First-principles data

Al₆Zr₂Sc [P6/mmm] was studied in AM05 (remark: doubtful: it includes the strain energy of another functional's geometry), where its formation energy equals -0.46 eV/atom.
Within optB88-vdW, AlTiSi [P-62m] (remark: doubtful: it includes the strain energy of another functional's geometry) is found to have a formation energy of -0.38 eV/atom.
Within revTPSS, BaAuNaSe₂ [P2/c] (remark: doubtful: it includes the strain energy of another functional's geometry) is found to have a formation energy of -1.21 eV/atom.
Within PET-OMAD-S (machine-learned potential), ordered Zr₁.₅Ti₁.₅Te₂ [Amm2] (remark: doubtful: it includes the strain energy of another functional's geometry) is found to have a formation energy of -0.61 eV/atom.
Au2HgSiS3Se [Cm] was studied in r2SCAN meta-GGA, where its formation energy equals -0.27 eV/atom.
AgBTeSe [I2₁2₁2₁] was studied in DFT (PBEsol), where its formation energy equals 0.07 eV/atom.
ZrScBa₂O₆ [Fm-3m] was studied in r2SCAN meta-GGA, where its formation energy equals -3.37 eV/atom.
Al₃MoSc₄ [I4/mmm] was studied in r2SCAN meta-GGA, where its formation energy equals -0.40 eV/atom.